Formula; Space group; System; Functional; Distance between Gd and its nearest neighbor O in the -2 charge state [Å]; Distance of the Gd atom from the lattice site, charge -2 [Å]; Distance between Gd and its nearest neighbor O in the -3 charge state [Å]; Distance of the Gd atom from the lattice site, charge -3 [Å]; Distance between Gd and its nearest neighbor O in the -5 charge state [Å]; Distance of the Gd atom from the lattice site, charge -5 [Å]
wurtzite BeO; P63mc; Gd on Be's site; DD-RSH-CAM; 2.13; 0.42; 2.14; 0.41; 2.13; 0.30